DFT results

low-density amorphous InGaZnO4 (4.75 g/cm³), O atom (neighbours In at 2.11 Å (which has 5 O), In at 2.14 Å (5 O), In at 2.26 Å (5 O)), no defects, quench #1, broadening = 1 eV, energy calibrated to expt. ZnO peak by r²SCAN with half a core hole (remark: not checked against measurements; a learned potential made the glass) → σ_peak (O K-edge absorption, 1st of 2 peaks) 1.09 Mb, O K-edge absorption cross section at the 2nd of 2 peaks 0.82 Mb